Simulation summary

r²SCAN+rVV10 run on SiO2 (amorphous, Si-CH3 coverage 4.1 nm⁻²), surface C atom (bonded to 3 H, and to B of the adsorbate; 1.2 Å above the adsorbate-free surface's top heavy atom) beside reacted BCl3 (split into CH3BCl2 (with CH3 from the slab, with no bond to the surface) and Cl (on Si)), adsorbate coverage of 0.69 per nm² (remark: one small patch, and a learned potential made the glass; other products may be lower) finished: smallest bond length d(C–H) = 1.09 Å, C-H bond length (max) = 1.10 Å, C–B(ads) bond length = 1.55 Å
r²SCAN+rVV10 run on Mo(110) with half a monolayer of O adsorbed at three-fold hollows in a (2×1) pattern, C atom (in C2H5; bonded to 3 H and C) of reacted AlEt3 (split into C4H10Al (on O) and C2H5 (on Mo)), adsorbate coverage of 0.89 per nm² (remark: other products may be lower) finished: smallest bond length d(C–H) = 1.09 Å, C-H bond length (max) = 1.10 Å, C-C bond distance = 1.52 Å, z coordinate relative to the highest non-hydrogen atom of the slab without adsorbate = 1.7 Å
r²SCAN+rVV10 run on hydroxylated monoclinic HfO2(-111), with 2.3 terminal OH and 2.3 bridging OH per nm², C atom (bonded to 3 H and N; one of 2 alike) of intact adsorbed HNMe2, coverage 0.76 per nm² finished: smallest bond length d(C–H) = 1.09 Å, C-H bond length (max) = 1.10 Å, d(C–N) = 1.47 Å, z coordinate relative to the highest non-hydrogen atom of the slab without adsorbate = 1.3 Å